Formula, System, Method, Remark, Result
amorphous SiO2 with 4.1 OH per nm², "reaction O-H* + SiMe2(tBu)(NMe2) → O-SiMe2(tBu)* + HNMe2 (SiMe2(tBu)(NMe2) = (tert-butyl)(dimethylamino)dimethylsilane), 1.45 nm² cell, gas at 10 Pa", transition-state theory on ωB97M-V//r2SCAN+rVV10, r2SCAN+rVV10 missed its lab check on sticking probabilities; a lower path may exist; one patch of a glass that a learned potential made; the slab has a lower form, "Arrhenius E_a of the reaction from the adsorbed state at 250 °C 0.77 eV; log10 of the rate constant from the adsorbed state in s⁻¹ at 250 °C 4.6; log10 k_r (reverse reaction, k_r in s⁻¹) at 250 °C -1.9; log10 of the reaction probability at 250 °C -5.6"
a-Si₃N₄ with 4.3 NH₂/nm² and 4.3 NH/nm², "reaction N-H* + Ru(EtCp)2 → N-Ru(EtCp)* + EtCpH (Ru(EtCp)2 = bis(ethylcyclopentadienyl)ruthenium) at a full inhibitor layer of CF3COOH (bound by CF3COOH + NH2* → C2O2F3* + NH3; 3.4 per nm²), less one molecule per cell,, 1.16 nm² slab cell, gas phase at 10 Pa", transition-state theory on HSE06-D3(BJ)//r2SCAN+rVV10, not checked against measurements; its edge-sharing tetrahedra may be unusually reactive; one patch of a glass that a learned potential made; the slab has a lower form; with estimated vibrations, "Arrhenius E_a of the reaction from the adsorbed state at 250 °C 3.16 eV; log10 of the rate constant from the adsorbed state in s⁻¹ at 250 °C -17.5; log10 k_r (reverse reaction, k_r in s⁻¹) at 250 °C 7.4; Arrhenius desorption energy E_des of the gaseous product, T = 250 °C 0.71 eV; log10 of the desorption rate constant of the gaseous product in s⁻¹ at 250 °C 11.5; log10 of the reaction probability at 250 °C -29.0"